First-principles data

crystal & symmetry & method & vibrational Helmholtz free energy at 50 K [meV/atom] & vibrational Helmholtz free energy at 100 K [meV/atom] & vibrational Helmholtz free energy at 200 K [meV/atom] & vibrational Helmholtz free energy at 298 K [meV/atom] & vibrational Helmholtz free energy at 600 K [meV/atom] & vibrational Helmholtz free energy at 1000 K [meV/atom] \\
\hline
RbPrSe2 & R-3m & r2SCAN+rVV10 & 19 & 13 & -15 & -54 & -219 & -498 \\
AgPd(SO4)2 & C2/m, #12 & r2SCAN meta-GGA & 85 & 82 & 71 & 54 & -33 & -200 \\